Calculated properties

Sn2S3Se (Pmc21), sheet, 1 layer by PET-MAD-S 1.6+D3(BJ) (machine-learned potential) → E_f -0.48 eV per atom
In5P2As3 (No. 160) by PBE+D3(BJ) (remark: doubtful: it includes the strain energy of another functional's geometry) → E_f -0.19 eV per atom
Al5Sb4As (I-4) by MACE-MPA-0 (machine-learned potential) → E_f -0.21 eV per atom
NbW3S4Se4, sheet by r²SCAN → E_f -0.82 eV per atom
Al3InO6 (No. 8) by SevenNet-0 (machine-learned potential) → E_f -2.63 eV per atom
NbTaBi2Se8, ultrathin sheet by LDA → E_f -0.41 eV per atom
NiTiGe2 (No. 31) by optB88-vdW (remark: doubtful: it includes the strain energy of another functional's geometry) → E_f -0.23 eV per atom
InNi2Sb (No. 31) by SevenNet-0 (machine-learned potential) → E_f -0.18 eV per atom
AlBN2 (No. 156) by PW91 (remark: doubtful: it includes the strain energy of another functional's geometry) → E_f -1.17 eV per atom
FePtGa2 (P4/mmm) by PW91 (remark: doubtful: it includes the strain energy of another functional's geometry) → E_f -0.18 eV per atom
Sc3Th (No. 221) by PET-MAD-S 1.6 (machine-learned potential) → E_f 0.02 eV per atom
Al4As3PO16 (No. 82) by GGA-PBE (remark: doubtful: it includes the strain energy of another functional's geometry) → E_f -2.16 eV per atom
HfSeTe (P3m1) by rev-vdW-DF2 → E_f -1.19 eV per atom
ZrHfTi2Cr2N6 (No. 5) by GGA-PBEsol (remark: doubtful: it includes the strain energy of another functional's geometry) → E_f -1.45 eV per atom
WMoP2I2 (Pmc21) by MACE-MPA-0 (machine-learned potential) (remark: doubtful: it includes the strain energy of another functional's geometry) → E_f 0.05 eV per atom
SnGe4SeTe4 (No. 160) by LDA (remark: doubtful: it includes the strain energy of another functional's geometry) → E_f -0.16 eV per atom
Sn2Ge2Se3Te (No. 6), ultrathin sheet, 1 layer thick by optB88-vdW (remark: doubtful: it includes the strain energy of another functional's geometry) → E_f -0.27 eV per atom
Sb3Ga3P2As4 (No. 8) by GGA-PBEsol → E_f -0.06 eV per atom
SnPdAg2 (No. 59) by PET-OMat-S (machine-learned potential) → E_f -0.20 eV per atom
SnZrGe2O8 (No. 2) by GGA-PBEsol → E_f -2.06 eV per atom
SnSiO4 (No. 3) by revPBE (remark: doubtful: it includes the strain energy of another functional's geometry) → E_f -1.92 eV per atom
Si2N2O (No. 36) by PBE+D3(BJ) (remark: doubtful: it includes the strain energy of another functional's geometry) → E_f -1.75 eV per atom; vs experiment: formation enthalpy -925 kJ/mol (sinoite, 298.15 K)
GaScO3 (No. 161) by GGA-PBE (remark: doubtful: it includes the strain energy of another functional's geometry) → E_f -2.62 eV per atom
Ag4MgLi3 (No. 229) by GGA-PBE → E_f -0.23 eV per atom
Cd3SSe2 (No. 44) by GGA-PBE → E_f -0.62 eV per atom
PtSnZr2S8 (No. 12) by PET-OMat-S (machine-learned potential) (remark: doubtful: it includes the strain energy of another functional's geometry) → E_f -0.87 eV per atom
GeSb2Te4 (R3m) by optB88-vdW → E_f -0.12 eV per atom; vs experiment: GeSb2Te4 (phase not stated): formation enthalpy -92 kJ/mol
Ti2Hf2CN3 (No. 160) by PET-OMat-S (machine-learned potential) → E_f -1.58 eV per atom
Bi2BaO4, ultrathin sheet by rSCAN (remark: doubtful: it includes the strain energy of another functional's geometry) → E_f -1.83 eV per atom
Ga3ScO6 (No. 146) by GGA-PBEsol → E_f -2.45 eV per atom
Zr3CN2 (P6322) by MACE-MPA-0 (machine-learned potential) → E_f -1.42 eV per atom
V2WMoS8 (Pmm2) by vdW-DF-cx (remark: doubtful: it includes the strain energy of another functional's geometry) → E_f -1.04 eV per atom